orthorhombic H6Ni2TiZr (No. 38); r2SCAN+rVV10; solar absorptance of a flat surface 51 %; plasmonic quality factor −ε1/ε2 at 1064 nm 0.00; reflectance R at λ = 1064 nm 51 %; light transmittance τv of a layer of thickness 10 nm under daylight illumination 31 %; difference in %R between polarizations (λ = 1064 nm) 6 points
tetragonal PdTe5 (No. 123), wavelength: 532, thickness: 10; PBEsol; solar absorptance of a flat surface 14 %; daylight transmission through a film of thickness 10 nm 29 %; hyperbolic bandwidth 0.00 eV
Sr2Mg2Zn (Immm); r2SCAN; solar absorptance of a flat surface 30 %; plasmonic quality factor −ε1/ε2 at 350 nm 1.00; reflectance R at λ = 350 nm 57 %; light transmittance τv of a layer of thickness 10 nm under daylight illumination 41 %; difference in %R between polarizations (λ = 350 nm) 18 points; principal plasma energy ratio ħω_p,mid/ħω_p,max 0.74
trigonal Ba2Pd4SSb2 (No. 164); r2SCAN; solar absorptance of a flat surface 51 %; plasmonic quality factor −ε1/ε2 at 633 nm 0.14; reflectance R at λ = 633 nm 50 %; light transmittance τv of a layer of thickness 10 nm under daylight illumination 52 %; difference in %R between polarizations (λ = 633 nm) 4 points; mean imaginary relative permittivity ε″ due to interband transitions in the 800–2500 nm range 18.1
cubic AgIn2Pd3Ti2 (No. 224); r2SCAN; solar absorptance of a flat surface 48 %; plasmonic quality factor −ε1/ε2 at 633 nm 0.00; reflectance R at λ = 633 nm 43 %; light transmittance τv of a layer of thickness 10 nm under daylight illumination 25 %; difference in %R between polarizations (λ = 633 nm) 0 points; principal plasma energy ratio ħω_p,mid/ħω_p,max 1
cubic LiPtSb (No. 216); r2SCAN; solar absorptance of a flat surface 23 %; plasmonic quality factor −ε1/ε2 at 633 nm 3.37; reflectance R at λ = 633 nm 86 %; light transmittance τv of a layer of thickness 10 nm under daylight illumination 62 %; difference in %R between polarizations (λ = 633 nm) 0 points
monoclinic NbS4Ti (No. 10); r2SCAN; solar absorptance of a flat surface 63 %; light transmittance τv of a layer of thickness 200 nm under daylight illumination 0.0 %; principal plasma energy ratio ħω_p,mid/ħω_p,max 0.89; reflectance R at λ = 555 nm 36 %; plasmonic quality factor −ε1/ε2 at 555 nm 0.00; difference in %R between polarizations (λ = 555 nm) 19 points
SnP3 (R-3m); r2SCAN; solar absorptance of a flat surface 55 %; plasmonic quality factor −ε1/ε2 at 633 nm 0.00; reflectance R at λ = 633 nm 39 %; light transmittance τv of a layer of thickness 10 nm under daylight illumination 32 %; difference in %R between polarizations (λ = 633 nm) 5 points; principal plasma energy ratio ħω_p,mid/ħω_p,max 0.71